First-principles data

Task: estimate the HSE06 result for the Sr$_2$ZnPAs(100) surface (space group P2$_1$/m, No. 11) (7.0 Å slab).
Answer: E$_{surf}$ 0.36 J/m²

Q: What does RPA@r2SCAN give for ordered Ta$_{0.5}$Nb$_{0.5}$W (space group P4mm, No. 99)?
A: The mixing energy relative to NbW and TaW in the P4/nmm structure is 2.799 meV per atom.

Task: estimate the r²SCAN result for F substituting for S in AgHS (space group C2/m) (1 in 16).
Answer: energy of substitution -0.62 eV

Task: estimate the HSE06 result for a Mg-for-Cu substitution in cubic copper nitride (sublattice concentration 1/24) (remark: doubtful: it includes the strain energy of another functional's geometry).
Answer: energy of substitution -0.11 eV

Q: What does HSE06 give for the (10-10) surface of Hf3Rh2NiGa3 (space group P-62m) (12.3 Å film)?
A: The workfunction is 3.99 eV.

Q: What does HSE06 give for a neutral P-on-Cd antisite in LaAgCdP2 (space group P3m1) (30-atom cell, from the pure elements) (remark: doubtful: it includes the strain energy of another functional's geometry)?
A: The E$_{form}$ is 2.88 eV.

Task: estimate the r²SCAN result for the NbReS$_2$Te$_2$(110) surface (space group Imm2, No. 44) (15.3 Å slab).
Answer: density of states N(E) averaged over approximately E$_F$ ± 0.2 eV 0.426 states/eV per atom

Q: What does r2SCAN+D3(BJ) give for HfTaSe (space group P4/nmm, No. 129)?
A: The density of states N(E) averaged over approximately E$_F$ ± 0.2 eV is 0.563 states/eV per atom.

Q: What does HSE06 give for a Zr-for-Hf substitution (site 3 of 4) in ordered HfTa$_{0.25}$Nb$_{0.75}$N$_2$ (space group Pm, No. 6) (sublattice concentration 1/8)?
A: The density of states N(E) averaged over approximately E$_F$ ± 0.4 eV is 0.180 states/eV per atom.

Q: What does HSE06 give for O substituting for N in Sc3GeN2 (space group P63/mmc) (1 in 12) (remark: doubtful)?
A: The energy of substitution is -2.09 eV.

Task: estimate the PBEsol result for Sc$_2$SbSe (space group R-3m, No. 166).
Answer: elastic modulus C$_{13}$ 61.53 GPa, elastic modulus C$_{33}$ 123.3 GPa, elastic modulus C$_{44}$ 66.83 GPa, ν$_H$ 0.257, speed of sound (longitudinal, polycrystalline) 5.063 km s⁻¹ and polycrystalline shear wave velocity 2.897 km s⁻¹

Q: What does BEEF-vdW give for the Ta$_2$AuAl(110) surface (space group P4/mmm, No. 123) (4.0 Å slab)?
A: The E$_{surf}$ is 1.96 J/m².

Q: What does PBEsol give for the Au$_2$Bi$_3$(0001) surface (space group P6$_3$/mmc, No. 194) (6.7 Å slab) (remark: doubtful)?
A: The density of states N(E) averaged over approximately E$_F$ ± 0.2 eV is 0.816 states/eV per atom.

Q: What does WC give for YTlSeTe (space group P-6m2) (remark: doubtful)?
A: The m$_e$* is 0.40 m₀.

Task: estimate the PBE0 result for the neutral Cu interstitial in K$_4$HClBr$_2$ (space group P2/m, No. 10) (32 atoms/cell).
Answer: computed largest eigenvalue gap in the neighborhood of the Fermi level 2.639 eV, computed E$_{LUMO}$ − E$_{HOMO}$ 2.639 eV, cell spin magnetic moment 1 μ_B and highest spin magnetic moment among all atomic sites 0.221 μ_B

Q: What does r²SCAN give for GdFeC$_2$ (space group Amm2, No. 38) (remark: doubtful)?
A: The atomic volume is 12.6 Å³/atom.

Task: estimate the PBEsol result for LaIrZn (space group Pnma) (remark: without LO-TO splitting).
Answer: highest Γ-point phonon frequency 179 cm-1

Q: What does r²SCAN give for CuAuAl$_2$Se$_4$ (space group I-4, No. 82) (remark: doubtful: the cell and its end members may not have kept one structure)?
A: The mixing energy relative to CuAlSe$_2$ and AuAlSe$_2$ in the I-42d structure is 2.374 meV per atom.

Q: What does MACE-MPA-0 (machine-learned potential) give for CoSeS (space group P2$_1$3, No. 198)?
A: The heat of formation is -0.31 eV atom⁻¹.

Task: estimate the r2SCAN+rVV10 result for Se substituting for Cu in CuBS2 (space group I-42d) (1 in 8).
Answer: cell spin magnetic moment 1 μ_B and highest spin magnetic moment among all atomic sites 0.318 μ_B

Task: estimate the PBEsol result for Co$_3$Ag (space group P-6m2, No. 187).
Answer: heat of formation 0.26 eV atom⁻¹

Q: What does HSE12s give for the Nb$_2$CoSi$_2$(010) surface (space group C2/m, No. 12) (7.3 Å slab)?
A: The density of states N(E) averaged over approximately E$_F$ ± 0.2 eV is 0.466 states/eV per atom.

Task: estimate the HSE06 result for a Hf-for-Ti substitution in Ti$_2$PtCuAl$_2$ (space group P-6m2, No. 187) (sublattice concentration 1/16) (remark: doubtful: the cells may differ in a second way, such as a distortion that only some of them made, so their differences needn't come from the stated change).
Answer: energy of substitution -0.52 eV

Q: What does HSE06 give for neutral antisite La on the Rh sublattice in La$_4$Rh (space group I4$_1$/amd, No. 141) (supercell size: 30 atoms, chemical potential limit: Rh-rich) (remark: doubtful: it includes the strain energy of another functional's geometry)?
A: The E$_{form}$ is 4.32 eV.